Simulation summary

uncovered (110) surface of SnO<sub>2</sub> in the rutile structure, ligand transfer O* + PF5 → O-PF4* + F*, which hands F to a top Sn atom (originally bonded to 5 O), 1.29 nm² cell / r²SCAN+rVV10 (remark: sensitive to the slab's thickness; the saddle may be that of another motion) / r(F-Sn) at the TS, bond formed: 1.94 angstrom / r(P-O) at the TS, bond formed: 1.67 angstrom / P-F separation at the saddle point (bond broken in the reaction): 2.74 angstrom / lower bound on the imaginary frequency of the transition state: 46 cm⁻¹